Simulation summary

Calculations on the (010) surface plane of ZrTi2N3 (space group Immm) (d_slab = 4.4 Å) with DFT (PBEsol) (remark: doubtful: it includes the strain energy of another functional's geometry) yield an E_surf of 1.69 J m⁻².

Calculations on the (100) surface plane of YSc4N5 (space group C2/m) (d_slab = 18.8 Å) with HSE06 hybrid DFT yield a valence band maximum below the vacuum level of 4.28 eV.

With DFT (PBE), we obtain for the (100) surface of MgZn4S5 (space group I-4) (8.6 Å film) (remark: doubtful: it includes the strain energy of another functional's geometry) an E_surf of 0.86 J m⁻².

Calculations on a neutral Nb vacancy (site 1 of 2) in TaNbN2 (space group Cm) (24-atom cell, from the pure elements) with DFT (PBE) yield a defect formation energy of 3.16 eV.

With PET-OMat-S+D3(BJ) (machine-learned potential), we obtain for a neutral Sr vacancy in Sr2MgB2S6 (space group C2/m) (pure-element reservoirs, 33-atom supercell) a defect formation energy of 5.94 eV.

Calculations on the (001) surface plane of rock salt YN (space group Fm-3m) (d_slab = 7.4 Å) with HSE06@PBE yield a valence band maximum below the vacuum level of 3.91 eV.

With DFT (PBEsol), we obtain for the (11-20) surface plane of LaYO3 (space group P3m1) (d_slab = 7.6 Å) an average nearest-neighbor distance ⟨dNN⟩ of 2.209 angstrom, a separation of the film's two opposite outermost atomic planes of 5.931 angstrom and a minimum nearest-neighbour distance of 2.133 angstrom.

Calculations on Bi on the Sn site (next to 3 Ge and 1 Sn) in Sn3Ge2Si (space group P3m1) (sublattice concentration 1/12) with DFT (PBE) yield an a-axis lattice constant of 4.382 angstrom, a c of 10.73 angstrom, a mean dopant-site bond length (CN = 4) of 2.851 angstrom and a relative change in volume per atom of 2.023 %.